Computed values

formula & space group & case & method & remark & mean density of states in a window of roughly ±0.2 eV centred on EF [states/eV per atom] \\
\hline
Mg₂Cu & Fddd & (0 1 0) surface plane, 8.9 Å thin film & PBEsol & doubtful & 0.406 \\